Simulation summary

r²SCAN+rVV10 shifted to the HSE06 gap run on orthorhombic AgSe3I in Pmna finished: static refractive index n(0) = 2.72, optical dielectric constant = 7.39, 589 nm refractive index = 3.07, long-wavelength birefringence = 0.513, birefringence (λ = 589 nm) = 0.718, lowest photon energy with direct absorption coefficient α_dir ≥ 1 μm⁻¹ = 2.53 eV
r²SCAN shifted to the HSE06 gap run on trigonal Tl2Sn2Si2O7 in P-3m1 finished: static refractive index n(0) = 2.08, optical dielectric constant = 4.35, 589 nm refractive index = 2.18, long-wavelength birefringence = 0.086, birefringence (λ = 589 nm) = 0.116, V_d = 16